Simulation summary

Compound & Symmetry & System & Theory & Remark & Result \\
\hline
C$_{6}$H$_{6}$N$_{4}$O$_{2}$ & P$\bar{1}$ & under biaxial strain of +1% in the (100) plane & rVV10 & - & strain energy 0.164 meV per atom; mean biaxial stress (tension positive) 0.527 GPa \\
PtSn4 & Ccce & +2.25% shear strain between [010] and [001] & HSE12s & - & density of states within about 0.2 eV of the Fermi energy 0.248 states/eV per atom; strain energy 1.195 meV per atom; shear component of the stress tensor 0.626 GPa \\
TiMnTe$_{4}$ & C2/m & pressurized to 8 GPa & r2SCAN+rVV10 & - & longest Ti bond length in the first coordination shell 2.694 Å; relative volume variation -14.46 % \\
NbW$_{3}$S$_{4}$Se$_{4}$ & P$\bar{6}$m2 & under biaxial strain of -3% in the (0001) plane & r2SCAN+rVV10 & - & calculated E$_{gap}$ 0.00 eV \\
SnCd$_{2}$STe$_{2}$ & Imm2 & - & BLYP & - & density of states within about 0.2 eV of the Fermi energy 0.194 states/eV per atom \\
BrI & Cmcm & under biaxial strain of -3% in the (001) plane & r2SCAN+D3(BJ) & - & CBM effective mass 0.78 m_e \\
SrMnBi2 & I-4m2 & at 1.5 GPa & PBEsol & doubtful: the gap is so narrow that the bands may be crossed or inverted & calculated direct gap E$_{g}$,dir 0.136 eV \\
EuCuSF & P4/nmm & +2% axial strain along [001] at fixed cross-section & r²SCAN & - & calculated E$_{gap}$ 0.18 eV \\